[r²SCAN] Ca₃Ga₂As₂S₂ (R3̄m): net spin moment = 0.0 μ_B/atom
[r²SCAN] Zr2CuZn2Al (C2/m): net spin moment = 0.4 μ_B/atom
[r²SCAN] SrIr₂ (P6₃/mmc): net spin moment = 0.0 μ_B/atom
[r2SCAN+rVV10] KTiIO₆ (P312): net spin moment = 0.0 μ_B/atom
[GGA-PBEsol] Mg₄Pd₇Bi (P4/nmm): net spin moment = 0.0 μ_B/atom
[r²SCAN] ScTaAl2 (I4/mmm): net spin moment = 0.0 μ_B/atom
[r²SCAN] Nb2MoCN2 (Pmm2): net spin moment = 0.0 μ_B/atom
[vdW-DF3-opt2] TiW₁₇S₃₆ (P6̄m2): net spin moment = 0.0 μ_B/atom
[r²SCAN] β-InGaO₃: net spin moment = 0.0 μ_B/atom
[r²SCAN] LiAgZn₄Al₂O₈ (Pc): net spin moment = 0.0 μ_B/atom
[r2SCANh] Sr23LaBiTe7O48 (P-1): net spin moment = 0.0 μ_B/atom
[r²SCAN] Hf₅Ga₂C₃ (R3̄m): net spin moment = 0.0 μ_B/atom
[r²SCAN] MgSc₆N₇ (R3̄): net spin moment = 0.0 μ_B/atom
[r2SCAN+rVV10] BaAgInSe3 (Cmcm): net spin moment = 0.0 μ_B/atom
[GGA-PBEsol] Y₃Al (Pm3̄m): net spin moment = 0.0 μ_B/atom
[r²SCAN] Zr₂FeAl₃ (P6₃/mmc): net spin moment = 0.0 μ_B/atom
[PBE0] Y₇Bi₃O₁₀Cl₁₀ (Pm): net spin moment = 0.0 μ_B/atom
[r2SCAN+rVV10] LiYMgTe₃ (P6₃22): net spin moment = 0.0 μ_B/atom
[r²SCAN] Ti₆C₅ (P3₁12): net spin moment = 0.0 μ_B/atom
[r2SCAN+rVV10] BiO(HCO₃) (P2₁/c): net spin moment = 0.0 μ_B/atom
[r2SCAN+rVV10] Mg₄In₄SiTe₁₂ (P3): net spin moment = 0.0 μ_B/atom
[r²SCAN] Zr₂₅Te₄₈ (P3̄1m): net spin moment = 0.0 μ_B/atom
[HSEsol] LaCu₁₆Ga₈Al₇Te₃₂ (P4̄): net spin moment = 0.0 μ_B/atom
[r²SCAN] AgF₃ (P2₁/c): net spin moment = 0.0 μ_B/atom